{"formula": "α-cristobalite SiO2(101) surface with 4.9 single silanol groups/nm²", "case": "reaction Ga-O-H* + SiCl4 → Ga-O-SiCl3* + HCl (next cycle's ligand exchange; following O-H* + GaMe3 → O-GaMe2* + CH4 and then O-GaMe2* + H2O → O-GaMe(OH)* + CH4 and then O-GaMe(OH)* + H2O → O-Ga(OH)2* + CH4; the grafted Ga is bonded to one O and one OH of the surface), A_cell = 1.63 nm²", "xc": "r2SCAN+rVV10", "remark": "the saddle covers only part of the step; the starting surface has a lower form", "ΔZPE (adsorbed reactants → transition state) [eV]": 0.03, "zero-point energy correction to the transition-state energy relative to the separated reactants [eV]": 0.04}
{"formula": "monoclinic Ga2O3", "case": "S(O), charge +1, spin 1/2, on the O site with 3 Ga at a mean 1.91 Å, about C1 symmetry, nucleus: O with 3 Ga at 1.85 to 1.92 Å, 3.24 Å from the atom with the most spin", "xc": "r2SCAN on HSE06 geometries", "remark": "this charge is never the stable one", "nuclear quadrupole coupling constant of ¹⁷O [MHz]": 6.71, "net spin within the atom's Voronoi cell [electrons]": 0.033}
{"formula": "*CH2F2 → *CHF2 + *H over Rh(100)", "xc": "harmonic transition-state theory on optB88-vdW//rev-vdW-DF2", "remark": "the same calculation in rev-vdW-DF2 missed its lab check on barriers", "lg(k_fwd/s⁻¹) at 200 °C": 6.7, "lg(k_fwd/s⁻¹) at 300 °C": 7.5, "lg(k_fwd/s⁻¹) at 400 °C": 8.2, "log10(k_rev/s⁻¹) at 300 °C, per site at unit coverages": 5.0, "log10 of the reactive sticking coefficient at 300 °C": -4.9}
{"formula": "baddeleyite-type HfO2", "case": "(In(Hf)–Ti(Hf)) defect complex, charge 0, spin 1/2, about C1 symmetry, nucleus: Hf with 7 O at 2.04 to 2.21 Å, 2.21 Å from the atom with the most spin", "xc": "HSE06", "remark": "hardly checked against measurements for such a metal; a lower, rearranged state exists; the isotropic part lacks core polarization", "¹⁷⁷Hf HFC principal value Aii (lowest in magnitude) [MHz]": -14.1, "¹⁷⁷Hf A-tensor eigenvalue of intermediate magnitude [MHz]": -14.8, "¹⁷⁷Hf principal hyperfine coupling constant (largest in magnitude) [MHz]": -16.5}
{"formula": "Ru(acac)3 adsorbed on Al/Ru-terminated RuAl(110)", "case": "acac: acetylacetonate", "xc": "rev-vdW-DF2", "remark": "this method missed its lab check", "E_ads (negative if bound) [eV]": -3.98, "formation energy w.r.t. Ru(s) + CH4(g) + H2O(g) + H2(g) [eV]": 13.08}
{"formula": "amorphous oxide of In and Ga in the atomic ratio 1:2", "case": "O atom (bonded to 2 In and 1 Ga at 1.81 to 2.10 Å), melt-quench model no. 8, without defects", "xc": "r²SCAN", "remark": "such values missed their lab check; a learned potential made the glass", "¹⁷O quadrupolar coupling constant C_Q [MHz]": 4.91, "quadrupole asymmetry parameter η": 0.33}
{"formula": "BN", "sg": "No. 216", "case": "Cr(B), charge -2, spin 5/2, about Td symmetry, nucleus: N with 4 B at 1.53 to 1.58 Å, 4.0 Å from the atom with the most spin, mean of 12 alike", "xc": "r2SCAN on HSE06 geometries", "¹⁴N nuclear quadrupole coupling constant [MHz]": -0.60, "net spin within the atom's Voronoi cell [electrons]": 0.011}
{"formula": "Si(110) covered with hydrogen except at the reacting site", "case": "band of the bend of H bonded to two Si (one mode per cell) at the reacting site after the step SiH3* → SiH* + H2(g) (at two bonded surface atoms (Ge-SiH3 and Ge-H)), 1.3 nm² per periodic cell", "xc": "r2SCAN+rVV10", "remark": "not checked against measurements; the product may have lower forms", "absolute IR intensity A per cell (E-field perpendicular to the surface) [km/mol]": 2.1}
{"formula": "ordered Hf0.5Zr0.5O2", "sg": "No. 7", "case": "(Si(Hf)–V(Hf)) defect complex, polar orthorhombic phase, Hf and Zr in alternate (001) planes, charge -4, C1 symmetry, local vibrational mode: the 3rd highest of 3, mainly a stretch of O-Si", "xc": "r²SCAN", "remark": "its lab check passed, but had no case like this; may lie within the host's longitudinal optical band", "²⁸Si→³⁰Si isotope shift of the harmonic frequency for the defect's Si atom [1/cm]": -3.6, "harmonic isotopic shift on replacing ¹⁶O with ¹⁸O at a site 1.66 Å from the defect's Si [1/cm]": -24.1}
{"formula": "clean cobalt (0001) surface", "case": "ordered monolayer of the carboxylic acid C12H22O2 (R-COOH → RCOO* + ½ H2, R = undec-10-enyl), 4.76 × 10¹⁴ molecules/cm², 1 per cell", "xc": "rev-vdW-DF2", "remark": "this kind of calculation missed its lab check; such tilts were far too large", "angle between the chain axis and the surface normal [°]": 32}
{"formula": "Ir(EtCp)(cod) adsorbed on Ir(100)", "case": "cod: 1,5-cyclooctadiene", "xc": "rev-vdW-DF2", "remark": "this method missed its lab check", "E_ads (negative if bound) [eV]": -1.81, "energy of formation from Ir(s), CH4(g) and H2(g) [eV]": 13.59}
{"formula": "ZrO2 with the monoclinic P21/c structure, Al acceptors on 12.5% of the cation sublattice, O-site vacancies (3.12%) providing charge compensation", "case": "film constrained in plane to the (001) net of the polar phase, biaxially strained by +2%, own lowest-energy orientation, alloy modeled by one Zr28Al4O62 SQS", "xc": "LDA", "remark": "not checked against measurements", "calculated band gap Eg (counting any defect levels) [eV]": 3.6}
{"formula": "hydroxylated monoclinic ZrO2(001), with 7.5 bridging OH per nm²", "case": "reaction O-H* + Ti(NMe2)4 → O-Ti(NMe2)3* + HNMe2 (first ligand exchange), 1.07 nm² cell", "xc": "rev-vdW-DF2//r2SCAN+rVV10", "remark": "not checked against measurements; crowded by its periodic images", "reactant adsorption energy (negative if bound) [eV]": -1.19}
{"formula": "a-In–Ga–Zn–O with cation ratio In:Ga:Zn = 3:1:2", "case": "O atom (bonded to 3 In and 1 Zn; 1.93 Å from the defect) at interstitial H (charge -1; as a hydroxyl; nearest metals In at 2.5 Å, In at 2.6 Å, Zn at 2.6 Å, Zn at 2.7 Å and Zn at 2.7 Å)", "xc": "r²SCAN", "remark": "not checked against measurements; a learned potential made the glass; metals trap two of the electrons, and in HSE06 such forms are almost never as stable as charge +1; includes a lasting rearrangement of the glass; without the cell's charged background, about 0.2 eV higher per unit of positive charge; with the core hole its sign may differ", "O 1s binding energy shift in the initial-state approximation, relative to the O mean in the pristine film [eV]": 0.20, "initial-state ΔBE(O 1s) vs. the same atom without the defect [eV]": 0.23}
{"formula": "amorphous oxide of Ga and Zn in the atomic ratio 1:1", "case": "Ga atom (with a share of the trapped electrons; neighbours O at 1.86, 1.87 and 1.92 Å; nearest metal Ga at 2.63 Å; 1.62 Å from the defect) at an O vacancy (charge 0; the missing O was bonded to 2 Ga and 1 Zn; nearest metals Ga at 1.5 Å, Ga at 1.6 Å, Zn at 2.3 Å, Zn at 3.3 Å and Ga at 3.6 Å)", "xc": "r²SCAN", "remark": "a learned potential made the glass", "ns(defect) − ns(no defect) within the same atom's sphere": 0.07}
{"formula": "W(110), with half a layer of O in threefold hollows (2×1)", "case": "Si atom (in C3H9Si; bonded to 3 C, and to O of the surface) of reacted SiMe3Cl (split into C3H9Si (on O) and Cl (on W)), coverage 0.88 per nm²", "xc": "r2SCAN ΔSCF on r2SCAN+rVV10 geometries", "remark": "not checked against measurements; other products may be lower", "work-function-corrected Si 2p3/2 BE shift (adsorbate-free surface Φ added) relative to Si bonded to 3 C and Cl in gas-phase TMSCl [eV]": -0.82, "initial-state part of the Si 2p3/2 shift (relative to Si bonded to 3 C and Cl in gaseous SiMe3Cl, after adding the adsorbate-free surface's work function) [eV]": 0.85, "final-state (screening) part of the Si 2p3/2 shift (relative to Si bonded to 3 C and Cl in gaseous SiMe3Cl, after adding the adsorbate-free surface's work function) [eV]": -1.67}
{"formula": "Hf0.25Zr0.75O2 (polar orthorhombic Pca2₁) doped with Gd on 6.25% of the cation sublattice and charge-balanced by vacancies on 1.56% of O sites", "case": "zero stress, single Zr23Hf7Gd2O63 SQS, single domain, axis 1 ∥ long axis, axis 3 ∥ P (fluorite reference)", "xc": "LDA", "remark": "not checked against measurements", "e33 [C m⁻²]": -1.67, "e31 [C m⁻²]": -0.92, "e32 [C m⁻²]": -1.61, "e15 [C m⁻²]": -0.11, "e24 [C m⁻²]": 0.73}
{"formula": "C", "sg": "No. 227", "case": "(As(C)–N(C)) defect complex, charge +1, spin 1/2, about Cs symmetry, nucleus: As with 1 N at 1.71 Å and 3 C at 1.77 to 1.78 Å, part of the defect, 2.71 Å from the atom with the most spin", "xc": "HSE06", "⁷⁵As nuclear quadrupole coupling constant [MHz]": 110, "η": 0.02, "net spin within the atom's Voronoi cell [electrons]": 0.004, "p-orbital spin population in the atom's PAW sphere [electrons]": -0.002, "d-projected spin magnetization within the atom's PAW sphere [electrons]": 0.002}
{"formula": "amorphous oxide of In and Ga in the atomic ratio 3:1", "case": "O atom (bonded to 4 In; 3.15 Å from the defect) at interstitial H (charge -1; as a hydroxyl; nearest metals In at 2.5 Å, In at 2.5 Å, In at 2.8 Å, In at 3.0 Å and In at 3.3 Å)", "xc": "LAK on r2SCAN geometries", "remark": "such values missed their lab check; a learned potential made the glass; it may ionize in a larger cell; metals trap two of the electrons, and in HSE06 such forms are almost never as stable as charge +1; includes a lasting rearrangement of the glass", "¹⁷O quadrupolar coupling constant C_Q [MHz]": -2.40}
{"formula": "amorphous In-Zn oxide (In:Zn = 1:3)", "case": "O atom (neighbours Zn at 2.01 Å (which has 4 O), Zn at 2.01 Å (5 O), In at 2.09 Å (5 O), Zn at 2.10 Å (4 O)), defect-free, quenched sample 6", "xc": "HSE06 ΔSCF on r2SCAN geometries", "remark": "not checked against measurements; a learned potential made the glass", "O 1s core-level binding energy shift relative to the O average in the defect-free film [eV]": 0.07}
{"formula": "vapor-phase conversion of Rh(CH2CHCH2)(CO)2 into Rh(CH2CHCH2)(NH2)2(CO)2 via N2H4 oxidative addition", "xc": "transition-state theory with Eckart tunneling on ωB97M-V//ωB97X-D3(BJ)", "remark": "this method missed its lab check on rates; spin-contaminated; may be far slower at low pressure", "log10 of the per-collision reaction probability at 100 °C in the high-pressure limit": -34.4, "log10 of the per-collision reaction probability at 200 °C in the high-pressure limit": -28.2, "log10 of the per-collision reaction probability at 300 °C in the high-pressure limit": -24.2, "log10 of the per-collision reaction probability at 400 °C in the high-pressure limit": -21.3}
{"formula": "amorphous oxide of Ga and Zn in the atomic ratio 1:5", "case": "Zn atom (neighbours O at 1.97, 1.98 and 2.00 Å; H at 1.68 Å; nearest metal Ga at 3.12 Å; 1.68 Å from the defect) at an O vacancy holding one H (charge +1; as H on metal; the missing O was bonded to 1 Ga and 3 Zn; nearest metals Zn at 1.7 Å, Zn at 2.1 Å, Zn at 2.2 Å, Ga at 3.0 Å and Zn at 3.4 Å)", "xc": "r²SCAN", "remark": "not checked against measurements; a learned potential made the glass; without the cell's charged background, about 0.2 eV higher per unit of positive charge; with the core hole its sign may differ", "Zn 1s binding energy shift in the initial-state approximation, relative to the Zn mean in the pristine film [eV]": 0.48, "initial-state ΔBE(Zn 1s) vs. the same atom without the defect [eV]": 0.46}
{"formula": "the gas-phase dissociative electron attachment e⁻ + NbCl5(NH3) → NbCl4(NH3)⁻ + Cl", "xc": "CCSD(T)//ωB97X-D3(BJ)", "remark": "not checked against measurements; a large triples correction", "Eth (thermochemical, 0 K) [eV]": 0.67}
{"formula": "Al2MgO4 spinel", "sg": "No. 227", "case": "Se(O)", "xc": "DD-RSH-CAM", "nearest-neighbour Se–O distance, charge state +4 [Å]": 1.78, "displacement of Se from the lattice site in charge state +4 [Å]": 1.33, "nearest-neighbour Se–O distance, charge state +2 [Å]": 1.88, "displacement of Se from the lattice site in charge state +2 [Å]": 0.65, "nearest-neighbour Se–Al distance, charge state +1 [Å]": 2.38, "displacement of Se from the lattice site in charge state +1 [Å]": 0.57}
{"formula": "fluorinated anatase TiO2(101), with 5.2 terminal F and 5.2 bridging F per nm²", "case": "etch step *TiF2 + *O + HF(g) + H2O(g) → *TiF2-F + *O-H + H2O(g), where F is shared with Ti (HF splitting its H-F bond over TiF2 and O, with H2O as the proton's relay), 1.16 nm² slab cell", "xc": "rev-vdW-DF2//r2SCAN+rVV10", "remark": "not checked against measurements; a higher saddle may lie on the way; the product is barely a minimum; the saddle covers only a later part of the step; the saddle covers only part of the step", "reverse barrier from the adsorbed products [eV]": 0.04}
{"formula": "bixbyite In2O3", "sg": "Ia-3", "case": "Zr on In's site next to a vacancy of In, charge -1, spin 1/2, on the In site with 6 O at a mean 2.18 Å and the In site with 6 O at a mean 2.19 Å, about C1 symmetry, nucleus: In with 6 O at 2.14 to 2.20 Å, 4.51 Å from the atom with the most spin", "xc": "HSE06", "remark": "this charge is never the stable one; the isotropic part lacks core polarization", "principal ¹¹⁵In hyperfine coupling constant of smallest magnitude [MHz]": -19.5, "intermediate-magnitude principal value of the ¹¹⁵In hyperfine tensor [MHz]": -22.7, "principal ¹¹⁵In hyperfine coupling constant of largest magnitude [MHz]": -22.9}
{"formula": "Si2H6 coadsorbed with acac on Ru(0001) (acac preadsorbed at 2.5 nm⁻²)", "case": "1.59 nm² cell, acac: acetylacetonate", "xc": "rev-vdW-DF2", "remark": "an adsorbate has partly split; an adsorbed state may be short-lived; it may split as it lands", "sum of net atomic Bader charges over the adsorbate [e]": 0.37, "work function shift upon adsorption [eV]": -0.32}
{"formula": "O-site F in amorphous Ga-Zn mixed oxide ([Ga]:[Zn] = 5:1)", "case": "O site originally coordinated by three Ga at 1.86, 1.86 and 1.95 Å, Fermi level at the CBM, relative to ½F2 and ½O2", "xc": "HISS", "remark": "a learned potential made the glass; not checked against measurements; one site in one model", "formation energy in charge state +1 [eV]": 0.66, "formation energy in charge state -1 [eV]": -0.64}
{"formula": "ordered Ga0.25Al0.75P", "sg": "No. 215", "case": "Ta(i), ordered alloy, chemical potentials referenced to the elemental phases", "xc": "r2SCAN with HSE06 band edges", "remark": "a lower state may be missing; not checked against measurements", "energy of defect formation with the Fermi level at the gap centre [eV]": 3.42, "most stable charge state with the Fermi level at midgap [e]": 1}
{"formula": "reaction Al(C2H5)(hfac)* → Al(hfac)* + C2H5* on Al/Cu-terminated θ-CuAl2(101)", "case": "hfac: hexafluoroacetylacetonate", "xc": "rev-vdW-DF2", "remark": "this method missed its lab check", "forward activation barrier from the adsorbed reactant [eV]": 0.82}
{"formula": "HfF3-NH2 + OH⁻ reaction in water (Hf–N cleavage, cluster model of an oxidized Hf nitride surface)", "case": "extra explicit H2O: 3, etchant: 1 mol/L, reaction type: hydrolysis", "xc": "ωB97M-V/C-PCM//B3LYP-D4", "remark": "this method missed its lab check; includes the metal's uptake of water; the metal may hold too few waters", "G(reactant complex) − G(separated reactants) at 25 °C [kJ/mol]": -248.3, "relative Gibbs free energy of the Hf–N cleavage TS at 25 °C (separated reactants = 0) [kJ/mol]": -196.0, "free energy of the product complex with respect to the isolated reactants at 25 °C [kJ/mol]": -237.5}
{"formula": "N on O's site near the interface of amorphous Al2O3 on amorphous InGa3Zn2O8", "case": "0.7 Å into the amorphous Al2O3 from interface 1, at a site bonded to 3 Al", "xc": "HSE06", "remark": "one site in one model", "net spin polarization N↑ − N↓ in charge state -1 [μB]": 0.00, "distance from the N atom to its nearest bonded neighbor, Al, in the -1 charge state [Å]": 1.810, "IAO charge of the N atom, charge state -1 [e]": -1.13}